When the gas-phase dissociation Al(NEtMe)2 → Al(NEtMe) + NEtMe is calculated with CCSD(T)//ωB97X-D3(BJ) (remark: not checked against measurements), the bond dissociation energy at 0 K is 2.03 eV.
We ran CCSD(T)//ωB97X-D3(BJ) on the gas-phase dissociation SbMe2(OiPr) → SbMe(OiPr) + CH3 (remark: not checked against measurements) and found that its bond dissociation energy at 0 K is 2.51 eV.
We ran ωB97M-V//ωB97X-D3(BJ) on the gas-phase dissociation CoCp(PF3) → CoCp + PF3 (remark: not checked against measurements) and found that its bond dissociation energy at 0 K is 1.67 eV.
When the gas-phase dissociation Ti(NHMe)(NMe2)3 → Ti(NMe2)3 + NHMe is calculated with B2GP-PLYP-D3(BJ)//ωB97X-D3(BJ) (remark: not checked against measurements), the bond dissociation energy at 0 K is 3.79 eV.